Calculated properties

We ran RPBE//rev-vdW-DF2 on the reaction HCOOH* + F* → HCOO* + HF* on Mo(110) precovered with 10.7 F per nm² (1.12 nm² cell) (remark: not checked against measurements; the layer rearranges into a higher form than its reference, and a lower one may exist; an adsorbed state may be short-lived; the layer has a lower arrangement that the search missed) and found that its reaction energy relative to isolated adsorbed species, without coadsorbate interactions is 0.17 eV.
When *NCHO + *O → *NCO + *OH on Cu(111) is calculated with r2SCAN+rVV10//rev-vdW-DF2 (remark: not checked against measurements), the reaction energy relative to isolated adsorbed species, without coadsorbate interactions is -1.02 eV.
When Al(CH3)ClI(a) → Al(CH3)Cl(a) + I(a) on the Al-terminated (110) face of Al3Ti is calculated with rev-vdW-DF2 (remark: this method puts whole depositions too far uphill), the reaction energy relative to isolated adsorbed species, without coadsorbate interactions is 0.05 eV.
We ran optB88-vdW//rev-vdW-DF2 on *CH2NH2 → *CH2 + *NH2 on the Si-terminated (112) facet of tetragonal-phase MoSi2 (remark: not checked against measurements) and found that its reaction energy relative to isolated adsorbed species, without coadsorbate interactions is -0.81 eV.
We ran r2SCAN+rVV10 on the reaction Hf(NMe2)4 → C8H23HfN4* + H* (by C-H scission; Hf(NMe2)4 = tetrakis(dimethylamido)hafnium) at a full inhibitor layer of methanesulfonic acid (bound by MeSO3H → CH3SO3* + ½ H2; 5.7 per nm²) on pristine Ru(0001) (supercell area of 1.57 nm²) (remark: not checked against measurements; a product has no bond to the surface, and might desorb; includes a rearrangement of the surface; the inhibitors move aside, over an unknown barrier) and found that its reaction energy from the separated reactants to the adsorbed products is -1.29 eV.
When the CH3N(C)CH2* fragmentation step giving CH3NC* + CH2* on an Ir(111) slab is calculated with optB88-vdW//rev-vdW-DF2 (remark: not checked against measurements), the reaction energy relative to isolated adsorbed species, without coadsorbate interactions is 0.01 eV.
We ran r2SCAN+rVV10//rev-vdW-DF2 on the H-transfer step from adsorbed NH2N to the Rh(211) surface, NH2N* → NHN* + H* (remark: not checked against measurements; the slab's lower magnetic state isn't used) and found that its reaction energy relative to isolated adsorbed species, without coadsorbate interactions is -0.75 eV.
We ran RPBE//rev-vdW-DF2 on the elementary step TiBr4* → TiBr3* + Br* at the N/Ti-terminated (100) surface of TiN (remark: this method puts whole depositions too far uphill) and found that its reaction energy relative to isolated adsorbed species, without coadsorbate interactions is 0.48 eV.
We ran rev-vdW-DF2 on the reaction SiF3* → SiF2* + F* on Ni-terminated δ-Ni2Si(100) (axes b < a < c) (remark: not checked against measurements) and found that its reaction energy relative to isolated adsorbed species, without coadsorbate interactions is 0.60 eV.
We ran optB88-vdW//rev-vdW-DF2 on the reaction cyclo[CH2CH2CH2CH2CH2CH2CH2CH]* → cyclo[CH2CH2CH2CH2CH2CH2CHCH]* + H* on Al-terminated θ-CuAl2(001) (remark: not checked against measurements) and found that its reaction energy relative to isolated adsorbed species, without coadsorbate interactions is 0.16 eV.
We ran r2SCAN+rVV10 on the reaction O-H* + Ru(PhEt)(Et-chd) → O-Ru(Et-chd)(PhEt·H)* (Ru(PhEt)(Et-chd) = (1-ethyl-1,4-cyclohexadiene)(ethylbenzene)ruthenium) on β-Si3N4(0001) with 6.0 × 10¹⁴ cm⁻² OH and 6.0 × 10¹⁴ cm⁻² NH (supercell area of 1.50 nm²) (remark: not checked against measurements; the slab has a lower form) and found that its reaction energy from the separated reactants to the adsorbed products is -0.21 eV.
When the reaction Cl* + H* → HCl(g) (recombinative desorption) at the two atoms of one dimer (Si-Cl and Si-H) on H-passivated Si(001)-2×1, except at the reaction site, with a single subsurface As atom just below that site (surface supercell of 2.36 nm²) is calculated with rev-vdW-DF2//r2SCAN+rVV10 (remark: not checked against measurements), the reaction energy with products still adsorbed is 1.85 eV.
We ran HSE06-D3(BJ)//r2SCAN+rVV10 on the reaction [C4H7O2]* + HfCl4 → Cl* + [C4H7O2]HfCl3 at a full inhibitor layer of butanoic acid (bound by nPrCOOH + OH* → C4H7O2* + H2O; 3.4 per nm²), less one molecule per cell, on amorphous SiO2 with 4.1×10¹⁴ OH/cm² (supercell area of 1.45 nm²) (remark: not checked against measurements; one patch of a glass that a learned potential made; the slab has a lower form) and found that its reaction energy from the separated reactants to the adsorbed products is -0.42 eV.
We ran optB88-vdW//rev-vdW-DF2 on AlF* + * → Al* + F* on W(110), with * a surface site (remark: this method puts whole depositions too far uphill) and found that its reaction energy relative to isolated adsorbed species, without coadsorbate interactions is 0.81 eV.
We ran optB88-vdW//r2SCAN+rVV10 on the reaction [C4H7O]* + Hf(NMe2)4 → NMe2* + [C4H7O]Hf(NMe2)3* (Hf(NMe2)4 = tetrakis(dimethylamido)hafnium) at a full inhibitor layer of butanal (bound by butanal → C4H7O* + H*; 3.8 per nm²), less one molecule per cell, on clean C54-TiSi2(001) (supercell area of 1.57 nm²) (remark: not checked against measurements; the slab has a lower form) and found that its reaction energy from the separated reactants to the adsorbed products is -0.51 eV.
We ran r2SCAN+rVV10//rev-vdW-DF2 on the elementary step AlI3* → AlI2* + I* at the Al/Sc-terminated (111) surface of Al3Sc (remark: this method puts whole depositions too far uphill) and found that its reaction energy relative to isolated adsorbed species, without coadsorbate interactions is -0.09 eV.
When the reaction [C5H7O2]* + Ru(tmm)(CO)3 → [C5H7O2]Ru(tmm)(CO)2* + CO (Ru(tmm)(CO)3 = tricarbonyl(trimethylenemethane)ruthenium) at a full inhibitor layer of acetylacetone (enol) (bound by Hacac + OH* → C5H7O2* + H2O; 2.8 per nm²), less one molecule per cell, on OH-covered wurtzite CoO(0001) (5.7 bridging OH/nm²) as a model for the native oxide on Co (supercell area of 1.40 nm²) is calculated with rev-vdW-DF2//r2SCAN+rVV10 (remark: not checked against measurements; other bonds change too; this method nearly closes the oxide's gap), the reaction energy from the separated reactants to the adsorbed products is 1.34 eV and the ΔE_r for non-interacting reactants going to non-interacting products is 1.50 eV.
When Mo(NH)Cl* → MoNCl* + H* on the Mo/N-terminated β-Mo2N(001) surface is calculated with r2SCAN+rVV10//rev-vdW-DF2 (remark: this method puts whole depositions too far uphill), the reaction energy relative to isolated adsorbed species, without coadsorbate interactions is 0.04 eV.
When the reaction SiIN(C(CH3)(NCH(CH3)2))(CH(CH3)2)* → SiN(C(CH3)(NCH(CH3)2))(CH(CH3)2)* + I* on Ni/Si-terminated NiSi(111) is calculated with rev-vdW-DF2 (remark: not checked against measurements; the surface itself rearranges), the reaction energy relative to isolated adsorbed species, without coadsorbate interactions is -0.95 eV.
We ran r2SCAN+rVV10 on the reaction Cl* + H* → HCl(g) (recombinative desorption) at the two atoms of one dimer (Si-Cl and Si-H) on otherwise clean Si(001)-2×1, with one Sn atom in the nearest like top site that isn't bonded to the site (2.36 nm² cell) (remark: not checked against measurements) and found that its reaction energy to the separated products is 2.88 eV.
When SiFI3(ads) → SiFI2(ads) + I(ads) on Si-terminated tetragonal WSi2(112) is calculated with r2SCAN+rVV10//rev-vdW-DF2 (remark: not checked against measurements; the surface itself rearranges), the reaction energy relative to isolated adsorbed species, without coadsorbate interactions is -1.87 eV.
We ran optB88-vdW//r2SCAN+rVV10 on the reaction Ge-H* + SnCl4 → Ge-Cl* + SnHCl3 on H/Ge(100)-(2×1) at one H per dimer atom (supercell area of 1.28 nm²) (remark: not checked against measurements) and found that its reaction energy from the separated reactants to the adsorbed products is -0.55 eV, its ΔE_r for non-interacting reactants going to non-interacting products is -0.15 eV and its energy cost of desorbing the volatile by-product is 0.41 eV.
We ran rev-vdW-DF2 on the reaction IrH* + H* → Ir* + H2* on Al/Ir-terminated IrAl(110) (remark: this method puts whole depositions too far uphill) and found that its reaction energy relative to isolated adsorbed species, without coadsorbate interactions is 1.10 eV.
We ran r2SCAN+rVV10 on the ligand transfer F* + BCl3 → Cl* + BFCl2, which hands Cl to a top Hf atom (originally bonded to 5 F and 3 O; already with 1 Cl in place of as many F) on surface-fluorinated monoclinic HfO2(-111) (F coverage: 18.3 atoms/nm²) (cell area 1.31 nm²) (remark: not checked against measurements; a surface atom is also pulled from its site; the starting surface has a lower form; the surface is metastable, as it has a lower form) and found that its energy change of reaction, separated reactants to products after desorption is 0.43 eV, its reaction energy to the adsorbed products, referenced to the separated reactants, excluding desorption is -0.29 eV and its energy of the desorbed gaseous product relative to its adsorbed state is 0.72 eV.
When the reaction O-H* + HfCp2Cl2 → O-Hf(C5H5)Cl2* + CpH (HfCp2Cl2 = dichlorobis(cyclopentadienyl)hafnium) on amorphous Al2O3 with 7.2×10¹⁴ OH/cm² (supercell area of 1.11 nm²) is calculated with ωB97M-V//r2SCAN+rVV10 (remark: not checked against measurements; one patch of a glass that a learned potential made; the slab has a lower form), the reaction energy from the separated reactants to the adsorbed products is -1.35 eV, the ΔE_r for non-interacting reactants going to non-interacting products is -0.73 eV and the energy cost of desorbing the volatile by-product is 0.62 eV.
We ran r2SCAN+rVV10//rev-vdW-DF2 on formation of adsorbed HF from RhF* and H*, leaving Rh*, on Al/Rh-terminated RhAl(110) (remark: this method puts whole depositions too far uphill) and found that its reaction energy relative to isolated adsorbed species, without coadsorbate interactions is 0.66 eV.
When the reaction Pt(CH3)3(Cp)* + H* → Pt(CH3)2(Cp)* + CH4* on Si-terminated PtSi(011) (axes b < a < c) is calculated with RPBE//rev-vdW-DF2 (remark: this method puts whole depositions too far uphill), the reaction energy relative to isolated adsorbed species, without coadsorbate interactions is -1.31 eV.
We ran HSE06-D3(BJ)//r2SCAN+rVV10 on the etch step (*Cl)2(*OH)3InCl → the surface without it + InCl3(g) (InCl3 leaving; once the site has reacted with 3 HCl) on uncovered amorphous InGaZnO4 surface (cell area 1.16 nm²) (remark: not checked against measurements; one patch of a glass that a learned potential made) and found that its reaction energy to the separated products is 2.22 eV.
We ran r2SCAN+rVV10 on the reaction [C6H6N]* + MoCl5 → Cl* + [C6H6N]MoCl4 at a full inhibitor layer of aniline (bound by aniline + OH* → C6H6N* + H2O; 2.7 per nm²) on amorphous MoO3 slab with a surface OH density of 4.1 per nm², modeling the native oxide on molybdenum (supercell area of 1.46 nm²) (remark: not checked against measurements; a structure isn't fully relaxed; one patch of a glass that a learned potential made) and found that its ΔE_r for non-interacting reactants going to non-interacting products is 0.20 eV.
When the reaction O-H* + Hf(NMe2)4 → O-Hf(NMe2)3* + HNMe2 (with further changes of bonds; Hf(NMe2)4 = tetrakis(dimethylamido)hafnium) on 4H-SiC(0001), with one OH on each top Si atom (0.98 nm² cell) is calculated with optB88-vdW//r2SCAN+rVV10 (remark: not checked against measurements; includes a surface proton's move; on the hexagonally stacked one of this polytype's two terraces; other bonds change too), the reaction energy from the separated reactants to the adsorbed products is -1.54 eV, the ΔE_r for non-interacting reactants going to non-interacting products is -1.32 eV and the energy cost of desorbing the volatile by-product is 0.21 eV.
We ran RPBE//rev-vdW-DF2 on the reaction cyclo[CH(CH2CH3)CH2CH2CH2CH2]* → cyclo[C(CH2CH3)CH2CH2CH2CH2]* + H* on Si-terminated NiSi2(111) (remark: not checked against measurements) and found that its reaction energy relative to isolated adsorbed species, without coadsorbate interactions is 0.17 eV.
When the O-transfer step from adsorbed COOH to the Co(0001) surface, COOH* → COH* + O* is calculated with optB88-vdW//rev-vdW-DF2 (remark: not checked against measurements), the reaction energy relative to isolated adsorbed species, without coadsorbate interactions is -0.45 eV.